Computed values

We ran ωB97M-V/SMD//B3LYP-D4 on the second transition state in the aqueous cleavage of the Ge-O bond of Ge(OH)3-OSiH3 (a cluster model of SiGe's oxide) by HF (2 further explicit waters, etchant at 1 mol/L, associative path; at this point: H transfer) and found that its Ge-O Wiberg bond order (bond to the leaving group) is 0.45, its intrinsic atomic orbital charge on the central Ge is 1.77 e and its intrinsic atomic orbital charge on the leaving O is -0.90 e.
We ran ωB97M-V/SMD//B3LYP-D4 on the first intermediate in the aqueous cleavage of the Ge-O bond of GeF3-OSi(OH)3 (a cluster model of a silicate of Ge) by acid hydrolysis with H3O⁺ (3 further explicit waters, etchant at 1 mol/L, associative path; at this point: adduct) and found that its Ge-O Wiberg bond order (bond to the leaving group) is 0.73, its intrinsic atomic orbital charge on the central Ge is 1.93 e and its intrinsic atomic orbital charge on the leaving O is -0.97 e.
When TS3 (aqueous Ge–O cleavage by HF₂⁻, Ge(OH)₃-OGe(OH)₃ cluster model of GeO₂) (6 further explicit waters, etchant at 1 mol/L, associative path; at this point: Ge-O breaks) is calculated with ωB97M-V/SMD//B3LYP-D4 (remark: the vibrations don't confirm a saddle), the Ge-O Wiberg bond order (bond to the leaving group) is 0.11, the intrinsic atomic orbital charge on the central Ge is 1.81 e and the intrinsic atomic orbital charge on the leaving O is -0.85 e.
When the intermediate in the aqueous cleavage of the Ge-O bond of Ge(GeH3)(OH)2-OGeH3 (a cluster model of germanium's native oxide) by HCl (3 further explicit waters, etchant at 1 mol/L, its parts already together, associative path; at this point: adduct) is calculated with ωB97M-V/SMD//B3LYP-D4, the Ge-O Wiberg bond order (bond to the leaving group) is 0.42, the intrinsic atomic orbital charge on the central Ge is 1.22 e, the intrinsic atomic orbital charge on the leaving O is -0.79 e and the Ge-Cl Wiberg bond order (new bond) is 0.48.
When the first transition state in the aqueous cleavage of the Ge-O bond of Ge(OH)3-OSiH3 (a cluster model of SiGe's oxide) by HF (4 further explicit waters, etchant at 1 mol/L, associative path; at this point: Ge-F forms) is calculated with ωB97M-V/SMD//B3LYP-D4, the Ge-O Wiberg bond order (bond to the leaving group) is 0.73, the intrinsic atomic orbital charge on the central Ge is 1.78 e, the intrinsic atomic orbital charge on the leaving O is -0.98 e and the Ge-F Wiberg bond order (forming bond) is 0.10.
When the second transition state of Ge-O bond rupture in the wet etching of GeO₂ by aqueous HF₂⁻ (cluster model Ge(OGeH₃)(OH)₂-OGeH₃) (3 further explicit waters, etchant at 1 mol/L, associative path; at this point: H transfer) is calculated with ωB97M-V/SMD//B3LYP-D4, the Ge-O Wiberg bond order (bond to the leaving group) is 0.52, the intrinsic atomic orbital charge on the central Ge is 1.74 e and the intrinsic atomic orbital charge on the leaving O is -0.87 e.
We ran ωB97M-V/SMD//B3LYP-D4 on the third intermediate in the aqueous cleavage of the Ge-O bond of GeF3-OSi(OH)3 (a cluster model of a silicate of Ge) by HF with H3O⁺ (3 further explicit waters, etchant at 1 mol/L, its parts already together, associative path; at this point: adduct) and found that its Ge-O Wiberg bond order (bond to the leaving group) is 0.39, its intrinsic atomic orbital charge on the central Ge is 1.89 e and its intrinsic atomic orbital charge on the leaving O is -0.83 e.
We ran ωB97M-V/SMD//B3LYP-D4 on the third intermediate in the aqueous cleavage of the Ge-O bond of Ge(OH)3-OGe(OH)3 (a cluster model of GeO2) by water (6 further explicit waters, in pure water, associative path; at this point: adduct) and found that its Ge-O Wiberg bond order (bond to the leaving group) is 0.21, its intrinsic atomic orbital charge on the central Ge is 1.74 e and its intrinsic atomic orbital charge on the leaving O is -0.83 e.
When the initial intermediate in aqueous-phase Ge–O bond breaking by HF in the Ge(OH)₃–OGe(OH)₃ cluster model of GeO₂ (6 further explicit waters, etchant at 1 mol/L, associative path; at this point: adduct) is calculated with ωB97M-V/SMD//B3LYP-D4, the Ge-O Wiberg bond order (bond to the leaving group) is 0.55, the intrinsic atomic orbital charge on the central Ge is 1.76 e, the intrinsic atomic orbital charge on the leaving O is -0.94 e and the Ge-F Wiberg bond order (new bond) is 0.48.
We ran ωB97M-V/SMD//B3LYP-D4 on the first transition state in the aqueous cleavage of the Ge-O bond of Ge(GeH3)2(OH)-OGeH3 (a cluster model of germanium's native oxide) by HCl (3 further explicit waters, etchant at 1 mol/L, its parts already together, associative path; at this point: Ge-Cl forms and H transfer) and found that its Ge-O Wiberg bond order (bond to the leaving group) is 0.58, its intrinsic atomic orbital charge on the central Ge is 0.86 e, its intrinsic atomic orbital charge on the leaving O is -0.84 e and its Ge-Cl Wiberg bond order (forming bond) is 0.17.